First-principles data

At the G0W0@r²SCAN + r²SCAN relaxation energies level, the point defect Cd_Ta in B-Ta2O5 (remark: a charge may not be stable; the host's gap is unsure; the carriers probably lie mostly on the host's atoms; a doubtful quasiparticle; not converged with the cell's size; not checked against measurements) shows a (2+/1+) defect level above the top of the valence band of 0.17 eV. According to rev-vdW-DF2, the band of the rock of CH3 bonded to Si (mixed with the antisymmetric Si-C stretch of CH3 bonded to Si; the 2nd highest in wavenumber of 3 such; 2 modes per cell) at the reacting site after the step Si-H* + SiMe3(NMe2) → Si-SiMe3* + HNMe2 on (110) face of silicon with one hydrogen atom chemisorbed on each outermost atom (cell area 1.3 nm²) (remark: not checked against measurements; the product may have lower forms) has an integrated IR absorption intensity per cell, polarised along the surface normal of 0.1 km/mol. According to rev-vdW-DF2 with HSE06 band edges, the point defect Ni_Zr in tetragonal ZrO2 (μi = μi(pure element) for every species) (remark: not checked against measurements) has a formation energy (EF = Eg/2) of 9.00 eV and an equilibrium charge state for a mid-gap Fermi level of -2 e. According to ωB97X-D3(BJ), gaseous Co(C2H4) (name: (ethylene)cobalt) (remark: a ground state's spin is unsure) has a Co(center)–C(ligand) distance of 1.967 Å.